Computed values

When tetragonal ZnAg2I4 (space group I-4, #82) is calculated with HISS+SOC, the average volume per atom is 36.4 Å^3/atom.
When trigonal PbSi4C5 (space group P3m1, #156) is calculated with LDA, the average volume per atom is 11.6 Å^3/atom.
When BaCa2S3 (space group Immm) is calculated with r2SCAN, the average volume per atom is 27.8 Å^3/atom.
When orthorhombic AgCu3Sr2Te4 (space group C222, #21) is calculated with PET-OMat-S (machine-learned potential), the average volume per atom is 25.5 Å^3/atom.
When orthorhombic ordered Cs0.5Rb0.5Li2Bi (space group Pmm2, #25) is calculated with r2SCAN, the average volume per atom is 32.7 Å^3/atom.
We ran LDA on filled beta-cristobalite-type TaCsN2 (space group Fd-3m, #227) and found that its average volume per atom is 21.4 Å^3/atom.
When cubic RuMn4Ta (space group F-43m, #216) (ε_biax = +1% in the (111) plane) is calculated with MACE-MPA-0 (machine-learned potential), the average volume per atom is 12.6 Å^3/atom.
When tetragonal Ga3InBa (space group I-4m2, #119) is calculated with PBEsol, the average volume per atom is 23.5 Å^3/atom.